With DFT (r2SCAN), we obtain for an O atom (neighbours Ga at 1.87 Å (which has 5 O), Zn at 1.95 Å (4 O), In at 2.18 Å (6 O); 3.51 Å from the defect) at an O vacancy holding one H (charge -1; as H on metal; the missing O was bonded to 1 In, 1 Ga and 1 Zn; nearest metals In at 1.7 Å, Ga at 1.8 Å, Zn at 2.1 Å, Zn at 2.8 Å and Ga at 3.1 Å) in amorphous InGaZnO4 (cooled at 3 K/ps) (remark: such values missed their lab check; a learned potential made the glass; metals trap two of the electrons, and in HSE06 such forms are almost never as stable as charge +1) a nuclear quadrupole coupling constant C_Q of ¹⁷O of 2.99 MHz and a quadrupolar asymmetry parameter η_Q of 0.29.